r2SCAN+rVV10 gives CaY<sub>5</sub>Bi<sub>6</sub> in #12 an average partial charge on calcium by Bader partitioning of 1.38 e, an average partial charge on yttrium by Bader partitioning of 1.70 e and an average partial charge on bismuth by Bader partitioning of -1.65 e.